First-principles data

Task: estimate the r2SCAN result for silver diffusion by exchange with a vacancy in hexagonal tungsten carbide (WC) (P-6m2) (substitutional on the C site, paired with V_C) (remark: this method missed its lab check; an upper bound).
Answer: diffusion activation energy at constant vacancy concentration 3.06 eV